We ran PBE on MgTe3 [P-421m] and found that its mean electron mass is 0.20 electron masses.